DFT results

compound	case	functional	remark	shortest distance from the molecule's Mo to the surface's W [Å]	shortest distance from the molecule's F to the surface's W [Å]	shortest distance from the molecule's O to the surface's W [Å]	elongation of the molecule's most stretched Mo-F bond on adsorption [%]	net Bader charge of the adsorbed molecule [e]
bare W(110)	MoOF4 adsorbed, 1.13 nm² cell	r2SCAN+rVV10	the adsorbed molecule has a nearly broken bond	2.69	2.00	2.01	22	-1.71